intermetallic Sc$_{2}$Ni [Fd$\bar{3}$m], r²SCAN geometry
functional: DFT-HSE06
v$_{F}$ (Fermi-surface average): 1.93 ×10⁵ m/s

zinc-blende GeSi [F$\bar{4}$3m], Er$_\text{Si}$ defect, chemically ordered cell, 1E20 defects/cc, each of charge -1, Er relaxes away from the substitutional site, carrier scattering of phonons omitted
functional: r2SCAN + T-matrix and Boltzmann transport
remark: this method missed its lab check on dopants that give free carriers; the real, disordered material conducts heat much less well; rough, as an atom is too loosely held to be harmonic
average phonon-defect scattering rate at 0.5 THz due to force-constant changes only: 0.20 ns⁻¹
average phonon-defect scattering rate at 1 THz due to force-constant changes only: 6.7 ns⁻¹
average phonon-defect scattering rate at 1.5 THz due to force-constant changes only: 400 ns⁻¹
average phonon-defect scattering rate at 2 THz due to force-constant changes only: 120 ns⁻¹
average phonon-defect scattering rate at 3 THz due to force-constant changes only: 130 ns⁻¹
average phonon-defect scattering rate at 4 THz due to force-constant changes only: 99 ns⁻¹

gaseous WBr3⁺, triplet, cation of: tungsten tribromide
functional: ωB97X-D3(BJ)
remark: a ground state's spin is unsure
zero-point vibrational energy (ZPVE): 0.068 eV

GaN (gallium nitride), (P$_\text{N}$–H$_\text{i}$) defect complex, Cs-symmetric defect, net charge -1
functional: HSE06 at r2SCAN's lattice
smallest bond length r(H–Ga) at the defect centre: 1.639 Å